DFT results

Fe4Ru8Ga3Ge (R-3m); DFT (r2SCAN); iron 3d occupation number per atom 6.4; occupied Fe 3d band centre relative to E_F -3.70 eV; ruthenium 4d occupation number per atom 7.5; occupied Ru 4d band centre relative to E_F -2.59 eV; gallium 4s occupation number per atom 1.1; occupied Ga 4s band centre relative to E_F -7.50 eV